Within PBEsol + Boltzmann transport with a constant mean free path, La2Ni2In (P4/mbm, No. 127) (geometry optimized at the r²SCAN level) (remark: not checked against measurements) is found to have a [ρ(B) − ρ(0)]/ρ(0) (orbital, B ⊥ J, mean of three axes, Bλ = 100 T nm) of 3.5 %, a [ρ(B) − ρ(0)]/ρ(0) (orbital, B ⊥ J, mean of three axes, Bλ = 1000 T nm) of 69 %, a longitudinal orbital MR (three-axis average, field × mean free path = 100 T nm) of 1.8 % and a longitudinal orbital MR (three-axis average, field × mean free path = 1000 T nm) of 26 %. Within PBEsol + Boltzmann transport with a constant mean free path, Mg2Ni3P (R-3m) (r2SCAN structure) (remark: not checked against measurements) is found to have a [ρ(B) − ρ(0)]/ρ(0) (orbital, B ⊥ J, mean of three axes, Bλ = 100 T nm) of 1.3 %, a [ρ(B) − ρ(0)]/ρ(0) (orbital, B ⊥ J, mean of three axes, Bλ = 1000 T nm) of 41 %, a longitudinal orbital MR (three-axis average, field × mean free path = 100 T nm) of 0.90 % and a longitudinal orbital MR (three-axis average, field × mean free path = 1000 T nm) of 24 %. L12 Pt3Ga (geometry optimized at the r²SCAN level) was studied in PBEsol + Boltzmann transport with a constant mean free path (remark: not checked against measurements; the lattice has imaginary phonons at 295 K in one or more functionals), where its [ρ(B) − ρ(0)]/ρ(0) (orbital, B ⊥ J, mean of three axes, Bλ = 100 T nm) equals 1.0 %, its [ρ(B) − ρ(0)]/ρ(0) (orbital, B ⊥ J, mean of three axes, Bλ = 1000 T nm) equals 31 %, its longitudinal orbital MR (three-axis average, field × mean free path = 100 T nm) equals 0.87 % and its longitudinal orbital MR (three-axis average, field × mean free path = 1000 T nm) equals 26 %. Within LAK + Boltzmann transport with a constant mean free path, β′-AuZn (geometry optimized at the r²SCAN level) (remark: not checked against measurements; the lattice has imaginary phonons at 295 K in one or more functionals) is found to have a [ρ(B) − ρ(0)]/ρ(0) (orbital, B ⊥ J, mean of three axes, Bλ = 100 T nm) of 0.38 %, a [ρ(B) − ρ(0)]/ρ(0) (orbital, B ⊥ J, mean of three axes, Bλ = 1000 T nm) of 15 %, a longitudinal orbital MR (three-axis average, field × mean free path = 100 T nm) of 0.15 % and a longitudinal orbital MR (three-axis average, field × mean free path = 1000 T nm) of 5.9 %. Within r2SCAN + SOC + Boltzmann transport with a constant mean free path, 1T-nickel ditelluride (P-3m1, No. 164) (geometry optimized at the r²SCAN level) (remark: not checked against measurements; without dispersion, so weakly bound layers or chains may lie too far apart) is found to have a [ρ(B) − ρ(0)]/ρ(0) (orbital, B ⊥ J, mean of three axes, Bλ = 100 T nm) of 1.2 %, a [ρ(B) − ρ(0)]/ρ(0) (orbital, B ⊥ J, mean of three axes, Bλ = 1000 T nm) of 43 %, a longitudinal orbital MR (three-axis average, field × mean free path = 100 T nm) of 0.69 % and a longitudinal orbital MR (three-axis average, field × mean free path = 1000 T nm) of 24 %. Zr9Ni11 (I4/m, No. 87) (geometry optimized at the r²SCAN level) was studied in PBEsol + Boltzmann transport with a constant mean free path (remark: not checked against measurements), where its [ρ(B) − ρ(0)]/ρ(0) (orbital, B ⊥ J, mean of three axes, Bλ = 100 T nm) equals 5.2 %, its [ρ(B) − ρ(0)]/ρ(0) (orbital, B ⊥ J, mean of three axes, Bλ = 1000 T nm) equals 120 %, its longitudinal orbital MR (three-axis average, field × mean free path = 100 T nm) equals 2.8 % and its longitudinal orbital MR (three-axis average, field × mean free path = 1000 T nm) equals 37 %. K4Au7Ge2 (R-3m, No. 166) (geometry optimized at the r²SCAN level) was studied in r2SCAN + Boltzmann transport with a constant mean free path (remark: not checked against measurements), where its [ρ(B) − ρ(0)]/ρ(0) (orbital, B ⊥ J, mean of three axes, Bλ = 100 T nm) equals 1.7 %, its [ρ(B) − ρ(0)]/ρ(0) (orbital, B ⊥ J, mean of three axes, Bλ = 1000 T nm) equals 40 %, its longitudinal orbital MR (three-axis average, field × mean free path = 100 T nm) equals 1.1 % and its longitudinal orbital MR (three-axis average, field × mean free path = 1000 T nm) equals 32 %. beta′-AgZn (Pm-3m, No. 221) (geometry optimized at the r²SCAN level) was studied in LAK + Boltzmann transport with a constant mean free path (remark: not checked against measurements), where its [ρ(B) − ρ(0)]/ρ(0) (orbital, B ⊥ J, mean of three axes, Bλ = 100 T nm) equals 0.55 %, its [ρ(B) − ρ(0)]/ρ(0) (orbital, B ⊥ J, mean of three axes, Bλ = 1000 T nm) equals 15 %, its longitudinal orbital MR (three-axis average, field × mean free path = 100 T nm) equals 0.15 % and its longitudinal orbital MR (three-axis average, field × mean free path = 1000 T nm) equals 6.2 %. Ca2Pt2Ge (C2/c, No. 15) (r2SCAN-optimized geometry with lattice parameters b < c < a) was studied in PBEsol + Boltzmann transport with a constant mean free path (remark: not checked against measurements), where its [ρ(B) − ρ(0)]/ρ(0) (orbital, B ⊥ J, mean of three axes, Bλ = 100 T nm) equals 2.1 %, its [ρ(B) − ρ(0)]/ρ(0) (orbital, B ⊥ J, mean of three axes, Bλ = 1000 T nm) equals 56 %, its longitudinal orbital MR (three-axis average, field × mean free path = 100 T nm) equals 1.3 % and its longitudinal orbital MR (three-axis average, field × mean free path = 1000 T nm) equals 33 %. PdAsSe (P213, No. 198) (geometry optimized at the r²SCAN level) was studied in r2SCAN + SOC + Boltzmann transport with a constant mean free path (remark: not checked against measurements), where its [ρ(B) − ρ(0)]/ρ(0) (orbital, B ⊥ J, mean of three axes, Bλ = 100 T nm) equals 1.7 %, its [ρ(B) − ρ(0)]/ρ(0) (orbital, B ⊥ J, mean of three axes, Bλ = 1000 T nm) equals 45 %, its longitudinal orbital MR (three-axis average, field × mean free path = 100 T nm) equals 0.57 % and its longitudinal orbital MR (three-axis average, field × mean free path = 1000 T nm) equals 13 %. niobium indium carbide MAX phase (P63/mmc, No. 194) (geometry optimized at the r²SCAN level) was studied in r2SCAN + SOC + Boltzmann transport with a constant mean free path (remark: not checked against measurements), where its [ρ(B) − ρ(0)]/ρ(0) (orbital, B ⊥ J, mean of three axes, Bλ = 100 T nm) equals 1.5 %, its [ρ(B) − ρ(0)]/ρ(0) (orbital, B ⊥ J, mean of three axes, Bλ = 1000 T nm) equals 45 %, its longitudinal orbital MR (three-axis average, field × mean free path = 100 T nm) equals 0.40 % and its longitudinal orbital MR (three-axis average, field × mean free path = 1000 T nm) equals 11 %. Within PBEsol + Boltzmann transport with a constant mean free path, YNi2B2 (C2/c) (r2SCAN structure, axes b < c < a) (remark: not checked against measurements) is found to have a [ρ(B) − ρ(0)]/ρ(0) (orbital, B ⊥ J, mean of three axes, Bλ = 100 T nm) of 1.4 %, a [ρ(B) − ρ(0)]/ρ(0) (orbital, B ⊥ J, mean of three axes, Bλ = 1000 T nm) of 44 %, a longitudinal orbital MR (three-axis average, field × mean free path = 100 T nm) of 0.68 % and a longitudinal orbital MR (three-axis average, field × mean free path = 1000 T nm) of 18 %. Within HSE06 + Boltzmann transport with a constant mean free path, orthorhombic dimolybdenum carbide (r2SCAN-optimized geometry with lattice parameters a < c < b) (remark: not checked against measurements) is found to have a [ρ(B) − ρ(0)]/ρ(0) (orbital, B ⊥ J, mean of three axes, Bλ = 100 T nm) of 2.9 %, a [ρ(B) − ρ(0)]/ρ(0) (orbital, B ⊥ J, mean of three axes, Bλ = 1000 T nm) of 60 %, a longitudinal orbital MR (three-axis average, field × mean free path = 100 T nm) of 1.4 % and a longitudinal orbital MR (three-axis average, field × mean free path = 1000 T nm) of 24 %. Within HSE06 + Boltzmann transport with a constant mean free path, CaMgPd (Pnma, No. 62) (r2SCAN-optimized geometry with lattice parameters b < a < c) (remark: not checked against measurements) is found to have a [ρ(B) − ρ(0)]/ρ(0) (orbital, B ⊥ J, mean of three axes, Bλ = 100 T nm) of 3.6 %, a [ρ(B) − ρ(0)]/ρ(0) (orbital, B ⊥ J, mean of three axes, Bλ = 1000 T nm) of 64 %, a longitudinal orbital MR (three-axis average, field × mean free path = 100 T nm) of 1.9 % and a longitudinal orbital MR (three-axis average, field × mean free path = 1000 T nm) of 27 %. La3B2N4 (Immm) (r2SCAN structure, axes a < b < c) was studied in LAK + Boltzmann transport with a constant mean free path (remark: not checked against measurements), where its [ρ(B) − ρ(0)]/ρ(0) (orbital, B ⊥ J, mean of three axes, Bλ = 100 T nm) equals 0.35 %, its [ρ(B) − ρ(0)]/ρ(0) (orbital, B ⊥ J, mean of three axes, Bλ = 1000 T nm) equals 16 %, its longitudinal orbital MR (three-axis average, field × mean free path = 100 T nm) equals 0.089 % and its longitudinal orbital MR (three-axis average, field × mean free path = 1000 T nm) equals 5.2 %. Within r2SCAN + SOC + Boltzmann transport with a constant mean free path, Y3ReB7 (Cmcm, No. 63) (r2SCAN-optimized geometry with lattice parameters a < c < b) (remark: not checked against measurements) is found to have a [ρ(B) − ρ(0)]/ρ(0) (orbital, B ⊥ J, mean of three axes, Bλ = 100 T nm) of 3.0 %, a [ρ(B) − ρ(0)]/ρ(0) (orbital, B ⊥ J, mean of three axes, Bλ = 1000 T nm) of 86 %, a longitudinal orbital MR (three-axis average, field × mean free path = 100 T nm) of 1.4 % and a longitudinal orbital MR (three-axis average, field × mean free path = 1000 T nm) of 26 %.